{"formula": "wurtzite AlN with Zn on 25% of the cation sites and W on 8.33% of the cation sites", "case": "stress-free, one quasi-random Al32Zn12W4N48 cell", "xc": "r2SCAN", "remark": "the gap is narrow, which makes responses unsure", "basal-plane static dielectric constant at fixed strain": 10.52, "ε33^S (static)": 11.91}
{"formula": "CuAl₂", "sg": "I4/mcm, #140", "case": "(301) face, outer planes as cut: Al/Al/Cu/Al at depths of 0.0/0.1/0.5/0.9 Å, axes: 6.0 × 6.0 × 4.9 Å", "xc": "optB88-vdW//rev-vdW-DF2", "remark": "not checked against measurements", "WF [eV]": 4.27}
{"formula": "MoS₂ monolayer with F on 8.6 S sites per nm²", "case": "reaction S(surface) + HF(g) + 1/2 H2(g) → F(surface) + H2S(g), 1.40 nm² cell", "xc": "r²SCAN+rVV10", "remark": "not checked against measurements; a rebuilt layer, which a real surface needn't reach", "ΔEr averaged over coverage from 0 to this value [eV]": 1.35, "incremental reaction energy, averaged from 5.7 per nm² up to this coverage [eV]": 1.02}
{"formula": "an adlayer of TaCp on Al-terminated Al3Ta(110)", "case": "1.4 nm² cell", "xc": "RPBE//rev-vdW-DF2", "remark": "not checked against measurements; lies above a mixture of thinner and denser layers in rev-vdW-DF2", "average formation energy per adsorbate with respect to solid Ta, CH₄ gas and H₂ gas, 2.2 adsorbates/nm² [eV]": 6.00, "average formation energy per adsorbate with respect to solid Ta, CH₄ gas and H₂ gas, 3.6 adsorbates/nm² [eV]": 6.49}